Simulation summary

| Crystal | Space group | Functional | Result |
|---|---|---|---|
| Ni2VAl | P4/mmm, No. 123 | r2SCAN | nearest-neighbour bond length d(Ni–Al) 2.46 Å; nearest-neighbour bond length d(Ni–V) 2.57 Å |
| Au3Zn2Al | Cmmm, No. 65 | r2SCAN | formation energy -0.25 eV atom⁻¹ |